bare cubic TaN(100), distorted versus amorphous SiO2 with 4.1 OH per nm², initial uptake of (2,4-dimethylpentadienyl)(ethylcyclopentadienyl)ruthenium with no inhibitor, precursor at 10 Pa
functional: transition-state theory on optB88-vdW//r2SCAN+rVV10 (no better than guessing on published processes)
remark: r2SCAN+rVV10 missed its lab check on sticking probabilities; first steps on ideal surfaces, not a film's selectivity; one patch of a glass that a learned potential made; the slab has a lower form; this approach missed its lab check on selectivity; uptake on SiO2 is rough; uptake on TaN(100) may be too high
log₁₀ of the uptake-rate ratio of TaN(100) to SiO₂ at 250 °C: 4.3
log₁₀ of the uptake-rate ratio of TaN(100) to SiO₂ at 350 °C: 3.4